Simulation summary

We ran r2SCAN meta-GGA on NiPtLi12 (P2/m) (remark: doubtful: it includes the strain energy of another functional's geometry) and found that its E_mix (ref. NiLi6 and PtLi6, both R-3m) is 0.421 meV per atom.